TASK predicts that an O vacancy near the interface of amorphous Al2O3 on ZnO(11-20) (1.7 Å into the amorphous Al2O3 from interface 1, at a site bonded to 3 Al) (remark: one site in one model; a metastable level in HSE06; the same calculation in HSE06 missed its lab check) has an ε(+1/0) − E_VBM, ZnO of 1.87 eV.